DFT results

[r²SCAN+rVV10] CaPb2TeO6 (R-3): shear modulus = 44 GPa, Young's modulus = 115 GPa